Calculated properties

According to r²SCAN, the As4 B2 Ge1 O13 Si1(1-10) surface [P1] has a surface energy σ of 0.33 J/m2. At the r2SCAN+rVV10 level, the tungsten(IV) sulfide(2-1-13) surface [P31m] shows a surface energy σ of 0.52 J/m2. At the r²SCAN level, the (010) surface of PbZrO3 [Amm2] shows a surface energy σ of 1.17 J/m2. According to r²SCAN, the Ir1 O6 Sb1 Ti1(111) surface [P4_2nm] (remark: may be polar) has a surface energy σ of 1.49 J/m2. According to r²SCAN, the (111) surface of MgRhIn [P42/mmc] has a surface energy σ of 1.34 J/m2. At the r²SCAN level, the palladium monosulfide(201) surface [P4_2/mmc] shows a surface energy σ of 0.78 J/m2. At the r2SCAN+rVV10 level, the Ge1 Te2 Tl1(100) surface [P-42_1m] shows a surface energy σ of 0.25 J/m2. According to r²SCAN, the Ba1 Bi3 I1 O4 Se1(001) surface [Pm] (same facet, different termination) (remark: may be polar) has a surface energy σ of 0.76 J/m2. According to r²SCAN, the Ba2 K2 O6 Te1(010) surface [C2/c] has a surface energy σ of 0.63 J/m2. According to r2SCAN+rVV10, the Ca1 Ge1 Se2(010) surface [Pm] has a surface energy σ of 0.61 J/m2. According to r²SCAN, the C3 V2 W1(10-10) surface [P6_3/mmc] has a surface energy σ of 2.89 J/m2. At the r²SCAN level, the (031) surface of ReRuOsB6 [Amm2] shows a surface energy σ of 2.83 J/m2. At the r²SCAN level, the (30-31) surface of RuB [P-6m2] shows a surface energy σ of 3.11 J/m2. At the r²SCAN level, the (201) surface of Mg2Au [P4/nmm] shows a surface energy σ of 0.77 J/m2. According to r²SCAN, the hexagonal gallium mononitride(10-10) surface has a surface energy σ of 1.87 J/m2. According to r²SCAN, the Cd1 Hg5 S6(110) surface [C2] has a surface energy σ of 0.22 J/m2.